{"formula": "BaCo₂F₆ (barium cobalt fluoride)", "sg": "P3̄1m, no. 162", "xc": "r²SCAN+U", "bulk modulus [GPa]": 69}
{"formula": "copper selenate", "sg": "P2₁/m, no. 11", "xc": "DFT (r2SCAN)", "bulk modulus [GPa]": 60}
{"formula": "intermetallic Sc₆Ag₅In", "sg": "Cmmm, no. 65", "xc": "DFT (r2SCAN)", "bulk modulus [GPa]": 86}
{"formula": "Ba₂GeAs₂", "sg": "P2₁/c, no. 14", "xc": "r²SCAN+rVV10", "bulk modulus [GPa]": 39}
{"formula": "La₄RuSe₂S", "sg": "P2/m, no. 10", "xc": "r²SCAN+rVV10", "bulk modulus [GPa]": 69}
{"formula": "CaAg₄Si₂ (calcium silver silicide)", "sg": "Cmmm, no. 65", "xc": "DFT (r2SCAN)", "bulk modulus [GPa]": 88}
{"formula": "Pr₂HfS₅ (praseodymium hafnium sulfide)", "sg": "Pnma, no. 62", "xc": "DFT (r2SCAN)", "bulk modulus [GPa]": 83}
{"formula": "TaNbSi2As2", "sg": "P4mm", "xc": "DFT (r2SCAN)", "bulk modulus [GPa]": 164}